Calculated properties

crystal; system; method; remark; activation barrier from the adsorbed state [eV]; transition-state level, with the zero of energy at the separated reactants [eV]
amorphous HfO2 with 6.7×10¹⁴ OH/cm²; "reaction C6H15Si* + H2O → C6H16OSi + H* at a full inhibitor layer of butyl(dimethylamino)dimethylsilane (bound by SiMe2(nBu)(NMe2) + H* → SiC6H15* + C2H7N; 2.5 per nm²), 1.19 nm² cell"; rev-vdW-DF2//r2SCAN+rVV10; "r2SCAN+rVV10 missed its lab check on layers' densities and losses; one patch of a glass that a learned potential made; the saddle may be that of another motion"; 1.16; 0.24